DFT results

r2SCAN+rVV10 gives CuZn2GaTe4 (I-42m) a V/N of 27 Å³ per atom.
r2SCAN+rVV10, an upper bound gives MgCd4Se5 (I-4) a polar well depth of 0.0 meV/atom and a polarization switching barrier of 0.0 meV/atom.